Simulation summary

compound; symmetry; method; result
NaCaBe2(BO3)2F; #9; r2SCAN; bulk modulus 80 GPa
Mg2HgS3; #43; r2SCAN; "r2SCAN phonon thermal conductivity in the a direction at 300 K from Boltzmann transport theory 1.71 W/m-K; lattice contribution to the thermal conductivity along b at 300 K (Boltzmann transport, r2SCAN meta-GGA) 1.77 W/m-K; c-axis phonon thermal conductivity κph at T = 300 K (Boltzmann transport equation, r²SCAN meta-GGA) 1.79 W/m-K; r2SCAN BTE mean free path Λ50 at 50% thermal conductivity accumulation at 300 K 25.1 nm; r2SCAN-BTE orientationally averaged lattice thermal conductivity at 300 K in the isotopically pure limit 1.78 W/m-K; four-phonon contribution to the total scattering rate of heat-carrying phonons at 300 K (BTE, r2SCAN) 23.0 %"
Cd2ZnO3; #44; r2SCAN; cell volume per atom 14.6 Å3/atom
Ti6VO12; P1; r2SCAN+U; "elastic shear modulus 85 GPa; E-modulus 224 GPa"